Calculated properties

formula; symmetry; case; method; remark; highest zone-center phonon frequency [cm⁻¹]
YScInN3; P3m1; -0.8% biaxial strain in the (10-10) plane; GGA-PBEsol; without LO-TO splitting; 594
CuCrS₂; R3m; (0001) plane strained biaxially by +3%; GGA-PBEsol; without LO-TO splitting; 395
Nb₂S₅; Pbam; -; GGA-PBEsol; without LO-TO splitting; 484
ordered CdS₀.₇₅Te₀.₂₅; P3m1; (0001) plane strained biaxially by -2.4%; PET-MAD-S 1.6 (machine-learned potential); without LO-TO splitting; 301